Crystal & Space group & System & Method & Result \\
\hline
Y2Pd4In3 & P-3m1, #164 & - & DFT-PBEsol & calculated band gap E_g 0.00 eV \\
CdNb2O6 (cadmium metaniobate) & C2/m, #12 & -3.6% equibiaxial strain in (001), other strain components zero & DFT-r2SCAN & average nearest-neighbour interatomic distance 1.885 Å; minimum distance from Cd to its nearest neighbors 2.209 Å; maximum distance from Cd to its first-shell neighbors 2.319 Å \\
TaNb3AsP3 & Cm, #8 & - & DFT (LDA) & mean density of states in a window of roughly ±0.2 eV centred on E_F 0.148 states/eV per atom \\
Pb4H6Cl10Si4 & P-1, #2 & under 1.5 GPa pressure & r2SCAN+D3(BJ) & calculated minimum direct band gap 2.166 eV \\